ωB97M-V//PBE0-D3(BJ) predicts that the gas-phase reaction SnCl4 + NH3 → SnCl3(NH2) + HCl (remark: not checked against measurements) has an enthalpy change of the reaction at 298 K of 66.8 kJ/mol, a reaction Gibbs energy, Δ_rG, at T = 298 K and p = 1 bar of 60 kJ/mol, a reaction Gibbs energy, Δ_rG, at T = 500 K and p = 1 bar of 55 kJ/mol and a reaction Gibbs energy, Δ_rG, at T = 700 K and p = 1 bar of 50 kJ/mol. ωB97M(2)//PBE0-D3(BJ) gives the gas-phase reaction WO2I → WOI + O (remark: not checked against measurements) a molar reaction enthalpy at 298 K of 694.4 kJ/mol. ωB97M(2)//PBE0-D3(BJ) gives the gas-phase reaction SiHCl3 + H2O → SiHCl2(OH) + HCl an enthalpy change of the reaction at 298 K of -18.8 kJ/mol. ωB97M-V//PBE0-D3(BJ) predicts that the gas-phase reaction Ga(NHMe)3 → GaH(NHMe)2 + HN=CH2 (remark: not checked against measurements) has an enthalpy change of the reaction at 298 K of 120.6 kJ/mol, a reaction Gibbs energy, Δ_rG, at T = 298 K and p = 1 bar of 74 kJ/mol, a reaction Gibbs energy, Δ_rG, at T = 500 K and p = 1 bar of 40 kJ/mol and a reaction Gibbs energy, Δ_rG, at T = 700 K and p = 1 bar of 6 kJ/mol. ωB97M-V//PBE0-D3(BJ) predicts that the gas-phase reaction SiH2Me2 + HF → SiH2MeF + CH4 has an enthalpy change of the reaction at 298 K of -137.6 kJ/mol, a reaction Gibbs energy, Δ_rG, at T = 298 K and p = 1 bar of -138 kJ/mol, a reaction Gibbs energy, Δ_rG, at T = 500 K and p = 1 bar of -138 kJ/mol and a reaction Gibbs energy, Δ_rG, at T = 700 K and p = 1 bar of -137 kJ/mol. rev-vdW-DF2//PBE0-D3(BJ) gives the gas-phase reaction Rh(EtCp)(chd) → Rh(chd) + EtCp (chd: 1,3-cyclohexadiene) (remark: not checked against measurements; a structure keeps a stray imaginary mode) a molar reaction enthalpy at 298 K of 438.8 kJ/mol. rev-vdW-DF2//PBE0-D3(BJ) predicts that the gas-phase reaction MoO2Br → MoO2 + Br (remark: not checked against measurements) has a molar reaction enthalpy at 298 K of 390.6 kJ/mol. r²SCAN-D4//PBE0-D3(BJ) gives the gas-phase reaction SiH3OCH(CH2N(CH3)2)(CH3) → Hdmap + SiH2 (Hdmap: 1-dimethylamino-2-propanol) (remark: not checked against measurements) a molar reaction enthalpy at 298 K of 330.5 kJ/mol. PW6B95-D3(BJ)//ωB97X-D3(BJ) predicts that the gas-phase reaction Hf(CH3)2Cp2 + Si(OH)(OSiH3)3 → Hf(OSi(OSiH3)3)(CH3)Cp2 + CH4 (second reactant: a molecular model of a lone silanol; surface modeled: silica) (remark: not checked against measurements) has a ΔH of reaction at 298 K of -218.7 kJ/mol. PBE0-D3(BJ) predicts that the gas-phase reaction Rh(C5Me5)(cod) + NH3 → Rh(NH2)(cod) + C5Me5H (cod: 1,5-cyclooctadiene) (remark: not checked against measurements) has an enthalpy change of the reaction at 298 K of 217.6 kJ/mol and a reaction entropy at 298 K and 1 bar of 53 J/(mol K). r²SCAN-D4//PBE0-D3(BJ) gives the gas-phase reaction Mo(NEtMe)6 → MoH(NEtMe)5 + MeN=CHMe (remark: not checked against measurements) an enthalpy change of the reaction at 298 K of 119.1 kJ/mol. ωB97M-V//PBE0-D3(BJ) gives the gas-phase reaction CH2CCCCH2 → CH2CCCCH + H a molar reaction enthalpy at 298 K of 338.9 kJ/mol. r²SCAN+rVV10//PBE0-D3(BJ) predicts that the gas-phase reaction CH2CHCHCH2 → CH2CHCHCH + H (remark: not checked against measurements) has a molar reaction enthalpy at 298 K of 446.2 kJ/mol. rev-vdW-DF2//PBE0-D3(BJ) gives the gas-phase reaction Al(iPr-amd)(CH3)2 → Al(iPr-amd) + C2H6 (iPr-amd: N,N'-diisopropylacetamidinate) (remark: not checked against measurements) a molar reaction enthalpy at 298 K of 173.6 kJ/mol. ωB97M-V//ωB97X-D3(BJ) predicts that the formation of Mo(OHCH2O)(OH)I2 from MoO2I2 and CH3OH via gas-phase addition (remark: not checked against measurements) has a ΔH of reaction at 298 K of -12.0 kJ/mol, a reaction free energy ΔG at 100 °C and 1 bar of 46.9 kJ/mol, a reaction free energy ΔG at 200 °C and 1 bar of 63.2 kJ/mol, a reaction free energy ΔG at 300 °C and 1 bar of 79.2 kJ/mol and a reaction free energy ΔG at 400 °C and 1 bar of 95.1 kJ/mol. r²SCAN-D4//ωB97X-D3(BJ) predicts that the reaction SiCl(CH3)3(g) + Si2H6(g) → CH3SiCl(CH3)SiH3(g) + SiH3CH3(g) (remark: not checked against measurements) has a ΔH of reaction at 298 K of 15.9 kJ/mol. r²SCAN+rVV10//PBE0-D3(BJ) predicts that the gas-phase reaction SiBr2Cl2 → SiBr2Cl + Cl (remark: not checked against measurements) has a molar reaction enthalpy at 298 K of 431.9 kJ/mol. optB88-vdW//PBE0-D3(BJ) gives the gas-phase reaction RhF5 → RhF4 + F (remark: not checked against measurements) a molar reaction enthalpy at 298 K of 211.8 kJ/mol. PBE0-D3(BJ) gives the gas-phase reaction Si(NCO)4 + NH3 → Si(NCO)3(NH2) + HNCO (remark: not checked against measurements) an enthalpy change of the reaction at 298 K of 23.6 kJ/mol and a reaction entropy at 298 K and 1 bar of 31 J/(mol K). optB88-vdW//PBE0-D3(BJ) gives the gas-phase reaction Al(CH3CH(CH3)O)Cl2 → AlHCl2 + CH3C(CH3)O (remark: not checked against measurements) a molar reaction enthalpy at 298 K of 164.0 kJ/mol. CCSD(T)//ωB97X-D3(BJ) predicts that the gas-phase reaction Al(CH3)3 + Si(NH2)(OSiH3)3 → Al(CH3)2(NH2) + Si(CH3)(OSiH3)3 (second reactant: a molecular model of an amino group on oxide; surface modeled: silicon oxynitride) (remark: not checked against measurements) has a ΔH of reaction at 298 K of -40.8 kJ/mol. ωB97M-V//PBE0-D3(BJ) predicts that the gas-phase reaction Al(N(CH3)2)2(iPr-amd) → AlH(N(CH3)2)(iPr-amd) + CH3NCH2 (iPr-amd: N,N'-diisopropylacetamidinate) (remark: not checked against measurements) has a molar reaction enthalpy at 298 K of 167.2 kJ/mol. r²SCAN+rVV10//PBE0-D3(BJ) predicts that the gas-phase reaction Al(CH3CH(CH3)O)I2 → AlHI2 + CH3C(CH3)O (remark: not checked against measurements) has a molar reaction enthalpy at 298 K of 184.1 kJ/mol. RPBE//PBE0-D3(BJ) gives the gas-phase reaction OCHCHCO → OCCHCO + H (remark: not checked against measurements) a molar reaction enthalpy at 298 K of 334.2 kJ/mol.